Simulation summary

Crystal; System; Functional; Remark; Core-level In 3d binding-energy shift (relative to its element's mean in the defect-free film) [eV]
amorphous oxide of In and Ga in the atomic ratio 2:1; "In atom (neighbours O at 2.04, 2.13, 2.24, 2.27 and 2.30 Å; H at 1.84 Å; nearest metal In at 3.18 Å; 1.84 Å from the defect) at interstitial H (charge -1; as H on metal; nearest metals In at 1.8 Å, In at 2.0 Å, Ga at 2.7 Å, In at 3.5 Å and In at 3.6 Å)"; LAK ΔSCF on r2SCAN geometries; "not checked against measurements; a learned potential made the glass; usually not the lowest form at this charge; includes a lasting rearrangement of the glass; without the cell's charged background, about 0.2 eV higher per unit of positive charge"; -0.25
non-crystalline In–Ga–Zn oxide with [In]:[Ga]:[Zn] = 4:1:1; "In atom (with a share of the trapped electrons; neighbours O at 2.08, 2.10, 2.12 and 2.22 Å; nearest metal In at 2.99 Å; 1.99 Å from the defect) at an O vacancy with one H 2.5 Å away (charge -1; as H on metal; the missing O was bonded to 4 In; the metals nearest to the vacant site are In at 1.9 Å, In at 2.0 Å, In at 2.0 Å, In at 2.4 Å and In at 3.7 Å)"; LAK ΔSCF on r2SCAN geometries; "not checked against measurements; a learned potential made the glass; the structure isn't a minimum in HSE06; it may ionize in a larger cell; metals trap two of the electrons, and in HSE06 such forms are almost never as stable as charge +1; includes a lasting rearrangement of the glass; without the cell's charged background, about 0.2 eV higher per unit of positive charge"; -0.48
In₂O₃ with an amorphous structure; "In atom (with a share of the trapped electrons; neighbours O at 2.08, 2.09, 2.15 and 2.47 Å; nearest metal In at 2.82 Å; 4.18 Å from the defect) at interstitial H (charge -1; as a hydroxyl; nearest metals In at 2.5 Å, In at 2.6 Å, In at 2.8 Å, In at 2.9 Å and In at 3.3 Å)"; LAK ΔSCF on r2SCAN geometries; "not checked against measurements; a learned potential made the glass; it may ionize in a larger cell; metals trap two of the electrons, and in HSE06 such forms are almost never as stable as charge +1; without the cell's charged background, about 0.2 eV higher per unit of positive charge"; -0.34